one Ag adatom on free-standing monolayer h-BN with a four-atom hole (one N and its three neighbours) whose 6 rim atoms are replaced by O / RPBE on r2SCAN+rVV10 geometries (remark: the same calculation in r2SCAN+rVV10 missed its lab check) / binding energy (at its deepest site, against the free atom, positive if bound): -0.26 eV / energy relative to the free atom (at the transition state for passing through): 1.54 eV / energy relative to an adatom on the pristine sheet (at its deepest site): 0.04 eV / energy relative to an adatom on the pristine sheet (at the transition state for passing through): 1.31 eV
one Zr atom on free-standing monolayer 1H-MoS2 with two neighbouring empty S columns / RPBE on r2SCAN+rVV10 geometries (remark: the same calculation in r2SCAN+rVV10 missed its lab check; a lower state that displaces an atom of the sheet isn't counted) / binding energy (at its deepest site, against the free atom, positive if bound): 6.07 eV / energy relative to an adatom on the pristine sheet (at its deepest site): -3.55 eV
Al (aluminum) in Fm-3m, no. 225, Ti-S pair (Ti on Al's site and S off-centre on a vacant Al site), 108-site supercell, pair separation 2.42 Å, lattice-site separation 2.82 Å, 4 common host neighbors, S coordinated by 5 Al / r2SCAN meta-GGA (remark: this method missed its lab check on indium's pairs in Cu and Ag; may include binding to the vacancy beside S; the interaction reaches far, so further shells and periodic images may matter) / binding energy (positive if they attract): 0.196 eV
single Fe atom on free-standing ML 1T-HfS2 with a top-bottom S vacancy pair at the shortest possible separation / HSE06+rVV10 on r2SCAN+rVV10 geometries (remark: the same calculation in r2SCAN+rVV10 missed its lab check) / binding energy (at its deepest site, against the free atom, positive if bound): 3.42 eV / energy relative to the free atom (at the transition state for passing through): -1.38 eV / energy relative to an adatom on the pristine sheet (at its deepest site): -0.73 eV / energy relative to an adatom on the pristine sheet (at the transition state for passing through): 1.31 eV
Mo (molybdenum) in Im-3m, no. 229, Al-N pair (Al on Mo's site and interstitial N), 108-site cell, d_pair = 2.37 Å, 2 host neighbors in common, CN(N–Mo) = 5 / RPBE on rescaled r2SCAN geometries (remark: not checked against measurements; the interaction reaches far, so further shells and periodic images may matter) / binding energy (positive if they attract): -0.084 eV
one W atom on a free-standing 1H-MoS2 sheet with an O impurity on one S site of the upper surface / RPBE on r2SCAN+rVV10 geometries (remark: the same calculation in r2SCAN+rVV10 missed its lab check; the atom pulls one of the sheet's from its place; a lower state that displaces an atom of the sheet isn't counted) / binding energy (at its deepest site, against the free atom, positive if bound): 3.54 eV / energy relative to an adatom on the pristine sheet (at its deepest site): -2.24 eV
Sb single atom + V_Se(top) + V_Se(bottom), same column, in free-standing 1H-WSe2 monolayer / r2SCAN+rVV10 (remark: this method missed its lab check) / binding energy (at its deepest site, against the free atom, positive if bound): 2.75 eV / energy relative to the free atom (at the transition state for passing through): -0.18 eV / energy relative to bulk Sb (at its deepest site): 0.04 eV / energy relative to bulk Sb (at the transition state for passing through): 2.61 eV / energy relative to an adatom on the pristine sheet (at its deepest site): -2.50 eV / energy relative to an adatom on the pristine sheet (at the transition state for passing through): 0.07 eV
one Ta atom on free-standing monolayer h-BN with a 21.8° tilt boundary of pentagons and heptagons, with B-B bonds / RPBE on r2SCAN+rVV10 geometries (remark: the same calculation in r2SCAN+rVV10 missed its lab check) / binding energy (at its deepest site, against the free atom, positive if bound): 1.51 eV / energy relative to the free atom (at the transition state for passing through): 0.67 eV / energy relative to an adatom on the pristine sheet (at its deepest site): -1.41 eV / energy relative to an adatom on the pristine sheet (at the transition state for passing through): 0.77 eV
one Mo atom on free-standing monolayer 1T-PtSe2 with one Se vacancy in the upper face / rev-vdW-DF2 on r2SCAN+rVV10 geometries (remark: the same calculation in r2SCAN+rVV10 missed its lab check; a lower state that displaces an atom of the sheet isn't counted) / binding energy (at its deepest site, against the free atom, positive if bound): 4.46 eV / energy relative to an adatom on the pristine sheet (at its deepest site): -2.57 eV
Cu (copper) in Fm-3m, no. 225, Zn-N pair (Zn on Cu's site and interstitial N), 108-site cell, d_pair = 3.16 Å, 3 host neighbors in common, CN(N–Cu) = 6 / RPBE on rescaled r2SCAN geometries (remark: not checked against measurements) / binding energy (positive if they attract): 0.010 eV
one Zn atom on free-standing monolayer 1T-PtSe2 with two Se vacancies, one in each face and as close as they can be / HSE06+rVV10 on r2SCAN+rVV10 geometries (remark: the same calculation in r2SCAN+rVV10 missed its lab check) / binding energy (at its deepest site, against the free atom, positive if bound): 2.21 eV / energy relative to the free atom (at the transition state for passing through): -1.53 eV / energy relative to an adatom on the pristine sheet (at its deepest site): -2.02 eV / energy relative to an adatom on the pristine sheet (at the transition state for passing through): -1.34 eV
lone aluminum atom on a free-standing one-layer 1T-TiS2 membrane with one missing S atom in the top face / rev-vdW-DF2 on r2SCAN+rVV10 geometries (remark: the same calculation in r2SCAN+rVV10 missed its lab check; a site away from the opening is lower) / binding energy (at its deepest site, against the free atom, positive if bound): 3.04 eV / energy relative to an adatom on the pristine sheet (at its deepest site): 0.24 eV
single Mg atom on suspended monolayer h-BN with a six-atom nanopore (one ring missing), 6 rim atoms each saturated by one H / RPBE on r2SCAN+rVV10 geometries (remark: the same calculation in r2SCAN+rVV10 missed its lab check) / binding energy (at its deepest site, against the free atom, positive if bound): -0.06 eV / energy relative to the free atom (at the transition state for passing through): 1.93 eV / energy relative to an adatom on the pristine sheet (at its deepest site): 0.01 eV / energy relative to an adatom on the pristine sheet (at the transition state for passing through): 1.87 eV
Nb single atom on freestanding 1H-MoS2 (monolayer) with a 21.8° tilt grain boundary of 5-7 dislocation cores and Mo-Mo bonds / HSE06+rVV10 on r2SCAN+rVV10 geometries (remark: the same calculation in r2SCAN+rVV10 missed its lab check) / binding energy (at its deepest site, against the free atom, positive if bound): 7.01 eV / energy relative to the free atom (at the transition state for passing through): -5.99 eV / energy relative to an adatom on the pristine sheet (at its deepest site): -4.32 eV / energy relative to an adatom on the pristine sheet (at the transition state for passing through): -3.30 eV
one Sr atom on free-standing pristine monolayer 1H-MoTe2 / r2SCAN+rVV10 (remark: this method missed its lab check) / binding energy (at its deepest site, against the free atom, positive if bound): 1.42 eV / energy relative to the free atom (at the transition state for passing through): 1.52 eV / energy relative to bulk Sr (at its deepest site): 0.56 eV / energy relative to bulk Sr (at the transition state for passing through): 3.50 eV
one Ag atom on a free-standing 1H-TaS2 sheet with an O impurity on one S site of the upper surface / rev-vdW-DF2 (remark: the same calculation in r2SCAN+rVV10 missed its lab check) / binding energy (at its deepest site, against the free atom, positive if bound): 2.05 eV / energy relative to the free atom (at the transition state for passing through): 1.90 eV / energy relative to bulk Ag (at its deepest site): 0.71 eV / energy relative to bulk Ag (at the transition state for passing through): 4.66 eV / energy relative to an adatom on the pristine sheet (at its deepest site): -0.03 eV / energy relative to an adatom on the pristine sheet (at the transition state for passing through): 3.93 eV
one Ru atom on a free-standing 1H-WS2 sheet with an O impurity on one S site of the upper surface / RPBE on r2SCAN+rVV10 geometries (remark: the same calculation in r2SCAN+rVV10 missed its lab check) / binding energy (at its deepest site, against the free atom, positive if bound): 1.94 eV / energy relative to the free atom (at the transition state for passing through): 2.27 eV / energy relative to an adatom on the pristine sheet (at its deepest site): -0.01 eV / energy relative to an adatom on the pristine sheet (at the transition state for passing through): 4.20 eV
one Ag atom on free-standing monolayer 1H-MoSe2 with one Mo vacancy / RPBE on r2SCAN+rVV10 geometries (remark: the same calculation in r2SCAN+rVV10 missed its lab check) / binding energy (at its deepest site, against the free atom, positive if bound): 2.12 eV / energy relative to an adatom on the pristine sheet (at its deepest site): -1.96 eV
single Sn atom on free-standing ML 1T-TiS2 with a top-bottom S vacancy pair at the shortest possible separation / rev-vdW-DF2 on r2SCAN+rVV10 geometries (remark: the same calculation in r2SCAN+rVV10 missed its lab check; includes a lasting relaxation of the sheet; the empty opening is metastable) / binding energy (at its deepest site, against the free atom, positive if bound): 3.35 eV / energy relative to the free atom (at the transition state for passing through): -1.76 eV / energy relative to an adatom on the pristine sheet (at its deepest site): 0.17 eV / energy relative to an adatom on the pristine sheet (at the transition state for passing through): 1.76 eV
single Mg atom on free-standing ML 1T-HfS2 with a top-bottom S vacancy pair at the shortest possible separation / rev-vdW-DF2 on r2SCAN+rVV10 geometries (remark: the same calculation in r2SCAN+rVV10 missed its lab check) / binding energy (at its deepest site, against the free atom, positive if bound): 1.38 eV / energy relative to the free atom (at the transition state for passing through): 0.34 eV / energy relative to an adatom on the pristine sheet (at its deepest site): -0.11 eV / energy relative to an adatom on the pristine sheet (at the transition state for passing through): 1.62 eV
single Hf atom on suspended monolayer h-BN with a six-atom nanopore (one ring missing), 6 rim atoms each saturated by one H / r2SCAN+rVV10 (remark: this method missed its lab check; a lower state that displaces an atom of the sheet isn't counted) / binding energy (at its deepest site, against the free atom, positive if bound): 1.22 eV / energy relative to bulk Hf (at its deepest site): 5.47 eV / energy relative to an adatom on the pristine sheet (at its deepest site): -0.35 eV
one Mn atom on free-standing monolayer 1T-HfSe2 with two Se vacancies, one in each face and as close as they can be / HSE06+rVV10 on r2SCAN+rVV10 geometries (remark: the same calculation in r2SCAN+rVV10 missed its lab check; the empty opening is metastable) / binding energy (at its deepest site, against the free atom, positive if bound): 2.40 eV / energy relative to an adatom on the pristine sheet (at its deepest site): -0.73 eV
Cs atom adsorbed on free-standing graphene containing a divacancy with 4 O-for-C substitutions around its edge / r2SCAN+rVV10 (remark: this method missed its lab check) / binding energy (at its deepest site, against the free atom, positive if bound): 2.12 eV / energy relative to the free atom (at the transition state for passing through): 4.04 eV / energy relative to bulk Cs (at its deepest site): -1.34 eV / energy relative to bulk Cs (at the transition state for passing through): 4.82 eV / energy relative to an adatom on the pristine sheet (at its deepest site): -0.38 eV / energy relative to an adatom on the pristine sheet (at the transition state for passing through): 5.79 eV
one Co atom on a free-standing 1H-WSe2 sheet with an O impurity on one Se site of the upper surface / r2SCAN+rVV10 (remark: this method missed its lab check) / binding energy (at its deepest site, against the free atom, positive if bound): 1.82 eV / energy relative to the free atom (at the transition state for passing through): -0.14 eV / energy relative to bulk Co (at its deepest site): 3.07 eV / energy relative to bulk Co (at the transition state for passing through): 4.75 eV / energy relative to an adatom on the pristine sheet (at its deepest site): -0.11 eV / energy relative to an adatom on the pristine sheet (at the transition state for passing through): 1.57 eV
lone potassium atom on a free-standing one-layer 1T-TiS2 membrane with one missing S atom in the top face / HSE06+rVV10 on r2SCAN+rVV10 geometries (remark: the same calculation in r2SCAN+rVV10 missed its lab check) / binding energy (at its deepest site, against the free atom, positive if bound): 3.36 eV / energy relative to the free atom (at the transition state for passing through): 1.37 eV / energy relative to an adatom on the pristine sheet (at its deepest site): -0.19 eV / energy relative to an adatom on the pristine sheet (at the transition state for passing through): 4.54 eV
Mn single atom + V_Te(top) + V_Te(bottom), same column, in free-standing 1H-MoTe2 monolayer / r2SCAN+rVV10 (remark: this method missed its lab check) / binding energy (at its deepest site, against the free atom, positive if bound): 2.92 eV / energy relative to the free atom (at the transition state for passing through): -1.91 eV / energy relative to bulk Mn (at its deepest site): 0.53 eV / energy relative to bulk Mn (at the transition state for passing through): 1.54 eV / energy relative to an adatom on the pristine sheet (at its deepest site): -2.07 eV / energy relative to an adatom on the pristine sheet (at the transition state for passing through): -1.06 eV
single Mo atom on freestanding graphene with an alternating N/O-substituted divacancy of 4 rim atoms / HSE06+rVV10 on r2SCAN+rVV10 geometries (remark: the same calculation in r2SCAN+rVV10 missed its lab check; a lower state that displaces an atom of the sheet isn't counted) / binding energy (at its deepest site, against the free atom, positive if bound): 3.81 eV / energy relative to an adatom on the pristine sheet (at its deepest site): -3.55 eV
one B atom on free-standing pristine hexagonal bilayer SiO2 / r2SCAN+rVV10 (remark: barely checked against measurements) / binding energy (at its deepest site, against the free atom, positive if bound): 0.42 eV
single Pt atom on suspended pristine single-layer 1H-MoS2, 2% biaxial tension applied / rev-vdW-DF2 on r2SCAN+rVV10 geometries (remark: the same calculation in r2SCAN+rVV10 missed its lab check) / binding energy (at its deepest site, against the free atom, positive if bound): 3.23 eV / energy relative to the free atom (at the transition state for passing through): 0.02 eV
Ca single atom on pristine 1T-phase HfS2 monolayer, free-standing / HSE06+rVV10 on r2SCAN+rVV10 geometries (remark: the same calculation in r2SCAN+rVV10 missed its lab check) / binding energy (at its deepest site, against the free atom, positive if bound): 3.24 eV
one Pt atom on free-standing monolayer 1H-TaS2 with one S vacancy in the upper face / rev-vdW-DF2 (remark: the same calculation in r2SCAN+rVV10 missed its lab check) / binding energy (at its deepest site, against the free atom, positive if bound): 6.07 eV / energy relative to the free atom (at the transition state for passing through): -3.15 eV / energy relative to bulk Pt (at its deepest site): -0.16 eV / energy relative to bulk Pt (at the transition state for passing through): 2.75 eV / energy relative to an adatom on the pristine sheet (at its deepest site): -2.03 eV / energy relative to an adatom on the pristine sheet (at the transition state for passing through): 0.89 eV
1H-WS2 monolayer, free-standing, with two side-by-side S vacancies in the upper S plane and one Ni atom / rev-vdW-DF2 on r2SCAN+rVV10 geometries (remark: the same calculation in r2SCAN+rVV10 missed its lab check) / binding energy (at its deepest site, against the free atom, positive if bound): 4.47 eV / energy relative to the free atom (at the transition state for passing through): -0.70 eV / energy relative to an adatom on the pristine sheet (at its deepest site): -1.31 eV / energy relative to an adatom on the pristine sheet (at the transition state for passing through): 2.46 eV